A nanosheet of ordered BiBr<sub>0.5</sub>ClI<sub>1.5</sub> was studied in revPBE+D3(BJ) (remark: doubtful: it includes the strain energy of another functional's geometry), where its mixing enthalpy ΔH<sub>mix</sub> with respect to Bi<sub>2</sub>Br<sub>3</sub>I<sub>3</sub> and Bi<sub>2</sub>Cl<sub>3</sub>I<sub>3</sub> in the same 2D structure equals 0.326 meV/atom.
Within PW91, the tin lead silicide Sn<sub>2</sub>PbSi (Pmm2, No. 25) is found to have a density of electronic states g(E) within roughly 0.4 eV on either side of the Fermi level of 0.170 states/eV per atom.